Crystal	Case	Method	Remark	Thermochemical threshold E_th(0 K) [eV]
gas-phase ion-pair formation e⁻ + BMe2(OH) → BMe(OH)⁺ + CH3⁻ + e⁻	-	ωB97M-V//ωB97X-D3(BJ)	not checked against measurements	10.45
the gas-phase dissociative ionization e⁻ + ZnEt2(SMe2) → ZnEt2 + Me2S⁺ + 2 e⁻	-	r2SCAN-D4//ωB97X-D3(BJ)	not checked against measurements	8.70
gas-phase dissociative electron attachment e⁻ + HNEt2 → NEt2⁻ + H	parent molecule: diethylamine	CCSD(T)//ωB97X-D3(BJ)	not checked against measurements	3.24
the gas-phase dissociative electron attachment e⁻ + SiCl2(SH) → SiCl2⁻ + SH	-	B2GP-PLYP-D3(BJ)//ωB97X-D3(BJ)	not checked against measurements	0.86
the gas-phase ion-pair formation e⁻ + Mg(tBu)Cl → Mg(tBu)⁺ + Cl⁻ + e⁻	-	r2SCAN-D4//ωB97X-D3(BJ)	not checked against measurements	7.44
the gas-phase dissociative ionization e⁻ + GeH2 → GeH + H⁺ + 2 e⁻	-	CCSD(T)//ωB97X-D3(BJ)	not checked against measurements	16.53
gas-phase dissociative electron attachment e⁻ + AlMe(PH3) → Al(PH3)⁻ + CH3	-	ωB97M-V//ωB97X-D3(BJ)	not checked against measurements	2.65
dissociative electron attachment to gas-phase GeHFCl₂ yielding GeHFCl⁻ + Cl	-	CCSD(T)//ωB97X-D3(BJ)	not checked against measurements	1.23
gas-phase dissociative electron attachment e⁻ + disilazane → SiH3NHSiH2⁻ + H	-	ωB97M-V//ωB97X-D3(BJ)	not checked against measurements	2.44
gas-phase reaction e + W(PF₃)₃ → PF₃⁺ + W(PF₃)₂ + 2e	-	PBE0-D3(BJ)//ωB97X-D3(BJ)	not checked against measurements	14.17
gas-phase dissociative electron attachment e⁻ + AlCl(NHtBu) → AlCl⁻ + NHtBu	-	B2GP-PLYP-D3(BJ)//ωB97X-D3(BJ)	not checked against measurements	2.19
polar dissociation of gaseous TiH₃(SH) under electron impact (positive ion: rearranged TiH₃⁺, negative ion: SH⁻)	-	CCSD(T)//ωB97X-D3(BJ)	not checked against measurements	8.35
gas-phase dissociative ionization e⁻ + AlH2(nBu) → AlH(nBu) + H⁺ + 2 e⁻	-	r2SCAN-D4//ωB97X-D3(BJ)	not checked against measurements	17.04
gas-phase ion-pair dissociation e⁻ + SO₂Cl₂ → SOCl₂⁺ + O⁻ + e⁻	-	PBE0-D3(BJ)//ωB97X-D3(BJ)	not checked against measurements	13.21
gas-phase negative ion formation via e⁻ + ZrFCl → ZrF + Cl⁻	-	B2GP-PLYP-D3(BJ)//ωB97X-D3(BJ)	not checked against measurements; a ground state's spin is unsure; spin-contaminated	1.70
gas-phase dissociative ionization e⁻ + AlMe2Ph → AlMe2⁺ + Ph + 2 e⁻	-	ωB97M-V//ωB97X-D3(BJ)	not checked against measurements	10.12
the gas-phase ion-pair formation e⁻ + AlClBr → AlBr⁺ + Cl⁻ + e⁻	-	CCSD(T)//ωB97X-D3(BJ)	not checked against measurements	8.52
the gas-phase dissociative ionization e⁻ + Pb(OH) → Pb + OH⁺ + 2 e⁻	-	PBE0-D3(BJ)//ωB97X-D3(BJ)	not checked against measurements; an atom's spin-orbit lowering may be too small	15.72
dissociative electron attachment to gas-phase TiCl₃(NH₃) yielding TiCl₂(NH₃)⁻ + Cl	-	PBE0-D3(BJ)//ωB97X-D3(BJ)	not checked against measurements; a ground state's spin is unsure	3.95
gas-phase electron-impact dissociative ionization AsO + e⁻ → O⁺ + As + 2e⁻	-	PBE0-D3(BJ)//ωB97X-D3(BJ)	not checked against measurements	18.56
gas-phase ion-pair dissociation e⁻ + TiH₂F₂ → TiHF₂⁺ + H⁻ + e⁻	-	CCSD(T)//ωB97X-D3(BJ)	not checked against measurements	10.68
gas-phase negative ion formation via e⁻ + HfFCl₃ → HfCl₃ + F⁻	-	PBE0-D3(BJ)//ωB97X-D3(BJ)	not checked against measurements	3.49
gas-phase ion-pair formation e⁻ + InMe2(NHMe) → InMe(NHMe)⁺ + CH3⁻ + e⁻	-	B2GP-PLYP-D3(BJ)//ωB97X-D3(BJ)	not checked against measurements	8.80
the gas-phase dissociative electron attachment e⁻ + GeClBr3 → GeClBr2 + Br⁻	-	PBE0-D3(BJ)//ωB97X-D3(BJ)	not checked against measurements	-0.20
the gas-phase dissociative electron attachment e⁻ + ZrF(NMe2) → Zr(NMe2) + F⁻	-	ωB97M-V//ωB97X-D3(BJ)	not checked against measurements; a ground state's spin is unsure	3.27
SnH + O⁺ + 2e⁻ channel in the electron ionization of gas-phase Sn(O)H	-	r2SCAN-D4//ωB97X-D3(BJ)	not checked against measurements	17.53
gas-phase dissociative ionization e⁻ + Si(iPr)Cl3 → SiCl3⁺ + iPr + 2 e⁻	-	B2GP-PLYP-D3(BJ)//ωB97X-D3(BJ)	not checked against measurements	11.52
the gas-phase dissociative electron attachment e⁻ + n-C6H14 → CH3CH2CHCH2CH2CH3 + H⁻	parent molecule: hexane	r2SCAN-D4//ωB97X-D3(BJ)	not checked against measurements	3.25
Co(CO)₂ + H⁺ + 2e⁻ channel in the electron ionization of gas-phase CoH(CO)₂	-	r2SCAN-D4//ωB97X-D3(BJ)	not checked against measurements; the double hybrid and the other functionals disagree	15.80
dissociative electron ionisation of an isolated SnFI₂ molecule into SnFI⁺, atomic iodine and 2 outgoing electrons	-	B2GP-PLYP-D3(BJ)//ωB97X-D3(BJ)	not checked against measurements	9.98
the gas-phase ion-pair formation e⁻ + RuMe3 → RuMe2⁺ + CH3⁻ + e⁻	-	CCSD(T)//ωB97X-D3(BJ)	not checked against measurements	9.75
dissociative ionization of gaseous GaH₂(NiPr₂) by electron impact to give GaH₂, rearranged NiPr₂⁺ and 2 outgoing electrons	-	B2GP-PLYP-D3(BJ)//ωB97X-D3(BJ)	not checked against measurements	8.54